Calculated properties

* the reaction Ru(EtCp)(dmpd)* → Ru(CH3C(CH)CHC(CH2)CH3)(EtCp)* + H* on Ru(0001) precovered with 0.6 (EtCp) per nm², 1.59 nm² cell, dmpd: 2,4-dimethylpentadienyl: optB88-vdW//rev-vdW-DF2 (remark: the same calculation in rev-vdW-DF2 missed its lab check on clean surfaces' barriers) activation energy from the adsorbed reactant 0.54 eV, change in apparent activation energy relative to the clean surface, both measured from the gas phase 0.14 eV
* the reaction Si(CH3)3(N(C(CH3)(NCH(CH3)2))(CH(CH3)2))* → iPr-amd* + Si(CH3)3* on Co(0001), iPr-amd: N,N'-diisopropylacetamidinate: RPBE//rev-vdW-DF2 (remark: the reactant is unbound in this method, so this means little) activation energy from the adsorbed reactant 3.07 eV
* dissociation of adsorbed Si₃H₈ into adsorbed SiH₃SiH₂ and SiH₃ on Si-terminated hexagonal MoSi₂(10-11): r2SCAN+rVV10//rev-vdW-DF2 (remark: the same calculation in rev-vdW-DF2 missed its lab check; a lower path, on which other bonds change too, may exist; further bonds break past the saddle) activation energy from the adsorbed reactant 1.08 eV, saddle-point energy with respect to the gaseous reactant 0.60 eV
* the reaction CCHCHCHC* → CCHCHCC* + H* on Al/Ir-terminated IrAl(110): RPBE//rev-vdW-DF2 activation energy from the adsorbed reactant 2.13 eV
* formation of cyclo[C(CHC)CHCHCHCH]* and H* from cyclo[C(CHCH)CHCHCHCH]* on the Mo(110) facet: optB88-vdW//rev-vdW-DF2 (remark: the same calculation in rev-vdW-DF2 missed its lab check) activation energy from the adsorbed reactant 0.63 eV
* reaction Rh(acac)(CO)2* → Rh(CH3C(O)CHC(CH2)O)(CO)2* + H* on Rh(111) precovered with 10.2 H per nm², 1.57 nm² cell, acac: acetylacetonate: r2SCAN+rVV10//rev-vdW-DF2 (remark: the same calculation in rev-vdW-DF2 missed its lab check on clean surfaces' barriers; the slab's lower magnetic state isn't used) activation energy from the adsorbed reactant 0.35 eV, saddle-point energy with respect to the gaseous reactant -3.17 eV, change in apparent activation energy relative to the clean surface, both measured from the gas phase 0.45 eV
* splitting of chemisorbed CH₂CCH into adsorbed CHCCH and a hydrogen adatom on Si-terminated CoSi₂(111): r2SCAN+rVV10//rev-vdW-DF2 (remark: the same calculation in rev-vdW-DF2 missed its lab check) activation energy from the adsorbed reactant 1.36 eV
* the reaction cyclo[CH(SiH3)CHCHCHCH]* → (Cp)* + SiH3* on Si-terminated MnP-type RhSi(011) (axes b < a < c): optB88-vdW//rev-vdW-DF2 (remark: the same calculation in rev-vdW-DF2 missed its lab check; a pose with a barely broken bond is lower; it probably has a faster way to split; only an estimate, as no saddle converged) activation energy from the adsorbed reactant 0.38 eV
* the reaction SiCl2F* → SiClF* + Cl* on Ni/Si-terminated NiSi(010) (axes b < a < c): r2SCAN+rVV10//rev-vdW-DF2 (remark: the same calculation in rev-vdW-DF2 missed its lab check) activation energy from the adsorbed reactant 0.06 eV
* the reaction Al(dmap)Cl* → AlCl* + dmap* on Al/Ni-terminated NiAl(110), dmap: 1-dimethylamino-2-propoxide: optB88-vdW//rev-vdW-DF2 (remark: the same calculation in rev-vdW-DF2 missed its lab check; DFT didn't follow the whole path) activation energy from the adsorbed reactant 1.19 eV
* reaction Ir(MeCp)(cod)* → Ir(cod)* + (MeCp)* on Ir(111) precovered with 0.6 (MeCp) per nm², 1.61 nm² cell, cod: 1,5-cyclooctadiene: RPBE//rev-vdW-DF2 (remark: the saddle is mainly another motion than the bond's breaking; the reactant is unbound in this method, so this means little) activation energy from the adsorbed reactant 1.74 eV
* the reaction Pt(MeCp)(CH3)3* → Pt(MeCp)(CH2)(CH3)2* + H* on Pt(111): r2SCAN+rVV10//rev-vdW-DF2 (remark: the same calculation in rev-vdW-DF2 missed its lab check) activation energy from the adsorbed reactant 0.99 eV, saddle-point energy with respect to the gaseous reactant -0.88 eV
* the reaction Ir(acac)(CO)* → Ir(CO)* + acac* on Si-terminated IrSi(011) (axes b < a < c), acac: acetylacetonate: optB88-vdW//rev-vdW-DF2 (remark: the same calculation in rev-vdW-DF2 missed its lab check; the barrier may be far too high, as the path may not begin at the reactant's lowest pose) activation energy from the adsorbed reactant 1.39 eV
* the reaction CH2N* → CH2* + N* on Cu(111): r2SCAN+rVV10//rev-vdW-DF2 (remark: the same calculation in rev-vdW-DF2 missed its lab check) activation energy from the adsorbed reactant 2.26 eV
* CCCCC(ads) → CCC(ads) + C2(ads) on Al₃Ti(110) with Al termination: rev-vdW-DF2 (remark: this method missed its lab check) activation energy from the adsorbed reactant 1.09 eV
* the reaction SiFN(CH3)2* → N(CH3)2* + SiF* on Si-terminated Mo3Si(110): optB88-vdW//rev-vdW-DF2 (remark: the same calculation in rev-vdW-DF2 missed its lab check) activation energy from the adsorbed reactant 0.87 eV